Calculated properties

Within r²SCAN, the Y-Ru-Al compound Y$_{8}$RuAl$_{3}$ in No. 186 is found to have a density of states at the Fermi level of 0.80 per eV per atom.